First-principles data

Compound & Case & Method & Remark & Mean internuclear distance r of the bonds taking part in the stretch [Å] \\
\hline
otherwise hydrogen-saturated 2×1 silicon (001) surface & band of the O-H stretch of OH bonded to Ge (one mode per cell) at the reacting site after the step H2O(g) → OH* + H* (at the two atoms of one dimer (bare Ge and bare Ge)), cell covering 2.4 square nanometres & rev-vdW-DF2 & the product may have lower forms & 0.974 \\
α-cristobalite SiO$_{2}$(101) surface with 4.9 single silanol groups per nm² & band of the O-H stretch of OH bonded to Si (one mode per cell) at the reacting site after the step Mo(CO)6 → Mo(CO)5* + CO, cell covering 1.6 square nanometres & PBEsol & the product may have lower forms & 0.970 \\